First-principles data

Sn2Te (P6_3/mmc, no. 194)
functional: r2SCAN
incompressibility: 48 GPa

ordered Cu2Zn0.5Cd0.5SnS4 (C2, no. 5), under biaxial strain of +1% in the (001) plane
functional: LDA
theoretical direct band gap: 0.260 eV

HfVSe3Te (Pm, no. 6), FM ordering
functional: rev-vdW-DF2
unit cell dimension a: 6.252 angstrom
b-axis lattice constant: 3.607 angstrom
lattice parameter c: 12.60 angstrom
mass density: 6.946 g/cc
average distance from each atom to its closest neighbor: 2.592 angstrom
conventional unit cell angle β: 90.02 degrees

C5H14ClN3 (P2_1/c, no. 14), under an applied pressure of 2 GPa
functional: HSE06+D3
theoretical direct band gap: 5.930 eV

IrRh2Co2Cu3 (Fmmm, no. 69)
functional: PBEsol
mass density: 12.03 g/cc
average distance from each atom to its closest neighbor: 2.552 angstrom
unit cell dimension a: 7.064 angstrom
b-axis lattice constant: 7.372 angstrom
lattice parameter c: 7.491 angstrom
mean bond length between the Cu site and its 12 nearest neighbours: 2.585 angstrom

ordered BaSe0.8Te0.2 (I4/m, no. 87)
functional: HSE06
theoretical direct band gap: 2.787 eV

CaRh3Ge2 (P6/mmm, no. 191)
functional: AM05
remark: doubtful: the k-mesh, or the interpolation on it, may be too coarse
density of states within about 0.2 eV of the Fermi energy: 0.325 states/eV per atom

Pd2Ni13 (P-1, no. 2)
functional: PET-OMat-S (machine-learned potential)
remark: without LO-TO splitting
highest-frequency Γ mode without LO–TO splitting: 271 cm⁻¹

Gd2InO2 (I4/mmm, no. 139)
functional: PET-OMat-S (machine-learned potential)
modulus of rigidity (Hill average): 26.89 GPa
VRH Young's modulus: 66.72 GPa
single-crystal elastic constant C11: 106.3 GPa
single-crystal elastic constant C12: 36.22 GPa
single-crystal elastic constant C13: 21.80 GPa
single-crystal elastic constant C33: 48.06 GPa

scheelite-type CaMoO4 (I4_1/a, no. 88), under biaxial strain of +1% in the (001) plane
functional: PBEsol
total energy per atom referenced to zero strain: 1.081 meV atom⁻¹
mean in-plane normal stress in the tension-positive convention: 1.605 GPa

In2SeS (P2/m)
functional: HSE06
theoretical direct band gap: 1.971 eV
harmonic average of the effective mass of holes over crystal directions: 0.314 m_e

K4CuAgSbBi (Cm, no. 8), +0.5% axial strain in the [001] direction
functional: evGW@r2SCAN
theoretical E_gap: 1.97 eV

VMn2Ge (P4/mmm, no. 123)
functional: PBEsol
mass density: 8.370 g/cc
average distance from each atom to its closest neighbor: 2.470 angstrom
unit cell dimension a: 3.964 angstrom
lattice parameter c: 2.947 angstrom
mean bond length between the Ge site and its 8 nearest neighbours: 2.470 angstrom

Hf2MnPt9 (P4/mmm, no. 123), FM ordering
functional: HSE06
theoretical E_gap: 0.00 eV

NbW2Pt2Al4 (C222), at 4 GPa
functional: PBEsol+DMFT
theoretical E_gap: 0.00 eV

BaZn2As2 (P-3m1, no. 164), under biaxial strain of -1% in the (0001) plane
functional: PBEsol
remark: doubtful: the gap is so narrow that the bands may be inverted
harmonic average of the effective mass of holes over crystal directions: 0.131 m_e

ordered Cd0.25Hg0.75Te (I-42m, no. 121)
functional: vdW-DF3-opt1
heat of formation: -0.14 eV/atom

Ge3Bi2Se3Te3 (R3m, no. 160)
functional: vdW-DF-C09
density of states within about 0.4 eV of the Fermi energy: 0.211 states/eV per atom

epsilon-TaN (P-62m, no. 189)
functional: HSE06
theoretical E_gap: 0.00 eV
experiment: band gap 0 eV (ε, hexagonal, a metal, no gap)

Cd5MgSSe5 (P3m1)
functional: PBE0
theoretical E_gap: 2.41 eV

ZrSn2S4Se2 (Cm, no. 8), ε = +2.4% along [010], all other strain components zero
functional: CAM-B3LYP
theoretical E_gap: 3.97 eV

Fe2CoNi5 (Pmmm, no. 47), -1.2% axial strain in the [001] direction
functional: MEAM (force field)
average volume per atom: 11.2 Å^3/atom

TaPd6Bi (P4/mmm, no. 123)
functional: HSE06
theoretical E_gap: 0.00 eV

PuCo2Si2 (Fmmm, no. 69), +0.75% axial strain in the [100] direction
functional: r2SCAN
density of states within about 0.4 eV of the Fermi energy: 0.740 states/eV per atom
spin polarisation near the Fermi level: -3.85 %
largest local magnetic moment (spin contribution): 4.914 Bohr magnetons